DFT results

crystal & space group & functional & result \\
\hline
CdRh2Zn intermetallic & Fm-3m, #225 & PET-OMAD-S (machine-learned potential) & modulus of rigidity (Hill average) 54.69 GPa; isotropic Young's modulus in the Voigt–Reuss–Hill (VRH) scheme 148.2 GPa; c11 207.2 GPa; c12 152.5 GPa; c44 86.70 GPa; Poisson's ratio (Hill) 0.355 \\
Ga4In2PSb5 & Cm, #8 & GGA-PBEsol & modulus of rigidity (Hill average) 27.39 GPa; isotropic Young's modulus in the Voigt–Reuss–Hill (VRH) scheme 69.68 GPa; highest Γ-point phonon frequency of the simulation cell 324.2 cm^-1; enthalpy of mixing ΔH_mix from the Cmc21 end members InGa2P3 and InGa2Sb3 27.70 meV/atom; Poisson's ratio (Hill) 0.272; empirically predicted hardness HV 4.136 GPa \\
PbRu2O6 & P-31m & SevenNet-l3i5 (machine-learned potential) & modulus of rigidity (Hill average) 29.84 GPa; isotropic Young's modulus in the Voigt–Reuss–Hill (VRH) scheme 78.74 GPa; c11 168.7 GPa; c12 92.95 GPa; c13 44.64 GPa; c33 63.80 GPa \\
MgAu2ZnSn & P3m1 & GGA-PBEsol & modulus of rigidity (Hill average) 20.51 GPa; isotropic Young's modulus in the Voigt–Reuss–Hill (VRH) scheme 56.80 GPa; c11 117.2 GPa; c12 65.71 GPa; c13 58.03 GPa; c33 140.6 GPa \\